Simulation summary

Formula & Symmetry & System & Functional & Volume [Å³/atom] \\
\hline
ordered Ga$_{0.5}$Al$_{0.5}$N & Pmn2$_1$ & -0.8% (001) biaxial strain & SevenNet-0+D3(BJ) (machine-learned potential) & 10.8 \\
ordered Ge$_{0.1}$Si$_{0.9}$ & R3m & -0.8% uniaxial strain parallel to [0001] & Tersoff (force field) & 20.2 \\
SnPbSi$_2$Ge$_4$ & I$\bar{4}$ & +2% (001) biaxial strain & DFT (PBEsol) & 25.9 \\
K$_4$Cd$_2$CS$_2$ & P4/mmm & 1 GPa & PET-OMat-S (machine-learned potential) & 26.8 \\
TiSnO4 & Cmmm & - & DFT (PBEsol) & 11.3 \\
Ca$_3$Hg$_2$ & P4/mbm & +0.75% (110) biaxial strain & CHGNet 0.3.0 (machine-learned potential) & 31.1 \\
ordered MgSe$_{0.4}$Te$_{0.6}$ & Cm & - & DFT (PBEsol) & 30.3 \\
ordered Hf$_{0.25}$Zr$_{0.5}$Ti$_{0.25}$O$_2$ & Cmm2 & +1.6% (001) biaxial strain & DFT (PBE) & 12.6 \\
GeSi5N8 & I-4 & -1.5% uniaxial strain along [110] & DFT-LDA & 9.7 \\
Ga$_2$AlAs$_2$Bi & I$\bar{4}$m2 & - & DFT (PBE) & 26.6 \\
Eu3Ni4In4 & I-43m & - & MACE-MPA-0 (machine-learned potential) & 22.5 \\
ordered Ge$_{0.25}$Si$_{0.75}$C & Cm & +1% (001) biaxial strain & PET-MAD-S 1.6 (machine-learned potential) & 11.3 \\
PdAuSn$_8$ & C222 & +0.75% (001) biaxial strain & MACE-MPA-0 (machine-learned potential) & 25.6 \\
PNbS$_4$ & Cm & - & r²SCAN+D3(BJ) & 18.5 \\
MoTaN$_2$ & P4/mmm & - & PET-OMAD-S (machine-learned potential) & 10.2 \\
TiAl3N4 & P-43m & at 4 GPa & DFT (PBEsol) & 10.7 \\
ordered Ge$_{0.25}$Si$_{0.75}$O$_2$ & C2/m & -3% (100) biaxial strain & rigid-ion Morse (force field) & 8.3 \\
GaAlSbBi & P3m1 & +0.75% (0001) biaxial strain & WC & 30.6 \\
Zn$_3$SSe$_2$ & Imm2 & - & DFT (PBEsol) & 21.3 \\
wurtzite Si$_{0.5}$Ge$_{0.5}$ & - & -4.5% uniaxial strain parallel to [11$\bar{2}$0] & DFT (PBE) & 21.2 \\
ordered Ta$_{0.5}$Nb$_{0.5}$W$_{2.5}$Mo$_{0.5}$ & R3m & +0.8% (0001) biaxial strain & DFT (PBEsol) & 16.2 \\
Au$_2$AgSn & P$\bar{6}$m2 & - & PBE+D3(BJ) & 21.7 \\
BSc2N3 & P3m1 & - & DFT-LDA & 11.2 \\
YGaP$_2$ & P3m1 & - & DFT (PBEsol) & 25.1 \\